crystal	symmetry	case	method	remark	substitution energy [eV]
MgLa2GeO6	R-3	substitutional rhenium on the germanium site, 1 in 4	PBEsol	doubtful: two programs disagree under PBEsol	2.00
La2Ni2GeSi	P4mm	substitutional arsenic on the silicon site, 1 in 4	PBEsol	-	-0.57
Ta2GeO6	Cc	substitutional selenium on the oxygen site (site 4 of 6), 1 in 24	PBEsol	-	6.03
chalcopyrite CuGaTe2	-	substitutional chlorine on the tellurium site, 1 in 16	PBEsol	-	0.59